## monoclinic CrP2O7 [P2_1/c, No. 14]
r2SCAN+U results
mean Bader basin volume V_Bader of Cr: 6.6 Å³
mean Bader basin volume V_Bader of P: 2.8 Å³
mean Bader basin volume V_Bader of O: 15.0 Å³

## Sr3Au2 [R-3]
DFT-r2SCAN results
mean Bader basin volume V_Bader of Sr: 24.8 Å³
mean Bader basin volume V_Bader of Au: 46.0 Å³